Simulation summary

## rutile TiO₂, V_O, charge 0, spin 1, about C1 symmetry, nucleus: Ti with 6 O at 1.98 to 2.05 Å, 7.52 Å from the atom with the most spin
r2SCAN on HSE06 geometries results
remark: hardly checked against measurements for such a metal; the orbital term is left out, and may be large; in a test radical the isotropic part was over 25% off the all-electron value
axial ⁴⁷Ti hyperfine coupling b (A∥ = a + 2b): 4.22 MHz

## polar orthorhombic HfO₂ (Pca2₁, No. 29), Sc_Hf-Ti_Hf, charge 0, spin 1/2, about C1 symmetry, nucleus: Ti with 7 O at 1.98 to 2.28 Å, part of the defect, 2.03 Å from the atom with the most spin
PBEsol on HSE06 geometries results
remark: transition-metal guests' couplings missed their lab check; a lower, rearranged state exists; the electron may be partly the host's own; the orbital term is left out, and may be large
axial ⁴⁷Ti hyperfine coupling b (A∥ = a + 2b): -0.16 MHz